Calculated properties

1. ordered Sc0.25Ga0.25Al0.5N [P3m1], -1% uniaxial strain parallel to [0001]: LDA computed lowest direct band-gap energy E_dir 3.068 eV